[PBEsol ΔSCF on HSE06 geometries] SiO2 on the basal planes of 4H-SiC, Si atom (bonded to 3 O at 1.60 to 1.61 Å and 1 F at 1.60 Å; bonded to the added F; 2.6 Å into the amorphous SiO2 from the interface at the Si face (0001) of 4H-SiC) at an O vacancy with added F (charge 0; spin moment 1 μB; 1.0 Å into the amorphous SiO2 from the interface at the Si face (0001) of 4H-SiC) in a stack (remark: atoms' shifts narrowly missed their lab check; one small model of the interface; the frozen core made Si's shifts 12% too large in test molecules): initial-state part of the Si 2p shift (relative to the same atom without the defect) = 0.64 eV, final-state (screening) part of the Si 2p shift (relative to the same atom without the defect) = 0.02 eV